{"formula": "FeTaF6", "sg": "Fm-3m", "xc": "GGA-PBEsol", "volume [Å³ per atom]": 16.2}
{"formula": "CaMnRhP2", "sg": "I-4m2", "xc": "SG4", "density of states within about 0.4 eV of the Fermi level [states/eV per atom]": 0.525}
{"formula": "lutetium vanadate", "sg": "Cmcm", "xc": "r²SCAN", "energy relative to the I41/amd structure [meV/atom]": 77.29}
{"formula": "Mg3Zn2O5", "sg": "I4/mmm", "xc": "GGA-PBEsol", "remark": "without LO-TO splitting", "highest zone-center phonon frequency [cm⁻¹]": 608}
{"formula": "titanium tritelluride", "sg": "P21/m", "case": "at 8 GPa", "xc": "r²SCAN+rVV10", "calculated band gap [eV]": 0.00}
{"formula": "AgScSnO4", "sg": "I-4", "xc": "LDA", "remark": "doubtful: it includes the strain energy of another functional's geometry", "formation energy [eV per atom]": -1.89}
{"formula": "CuTlGeS4", "sg": "I-4", "xc": "r²SCAN", "elastic constant C13 [GPa]": 34.51, "elastic constant C33 [GPa]": 56.15, "elastic constant C44 [GPa]": 30.13, "Poisson's ratio (Hill average)": 0.286, "longitudinal speed of sound in a polycrystal [km/s]": 3.678, "transverse speed of sound in a polycrystal [km/s]": 2.012}
{"formula": "Nb2Pd2LiAg", "sg": "Amm2", "case": "on the lattice of Zr2Pd2LiAg", "xc": "r²SCAN", "lowest optical phonon at the zone centre (negative if imaginary) [cm⁻¹]": -91.38}